## rhombohedral zinc scandium nitride Zn3Sc2N4 (R-3m, #166)
DFT (r2SCAN) results
formation energy: -0.98 eV per atom

## Ru7Si9 (R3)
a learned potential, on a structure that the potential relaxed and DFT didn't results
volume by a learned potential, on a structure that it relaxed and DFT didn't: 12.88 Å³ per atom
formation energy by a learned potential, on a structure that it relaxed and DFT didn't: -0.527 eV per atom
energy above rivals by a learned potential, on a structure that it relaxed and DFT didn't: 110 meV per atom